Computed values

A sheet of rhombohedral graphite (C) [R-3m] (3 layers) was studied in r2SCAN (remark: doubtful), where its work function equals 4.3 eV. Measurements on C (graphene) find a work function of 4.5 eV (monolayer, pristine, undoped).
A neutral N interstitial in InAlN2 [P3m1] (36-atom cell, from the pure elements) was studied in PET-OMat-S (machine-learned potential), where its defect formation energy equals 2.8 eV.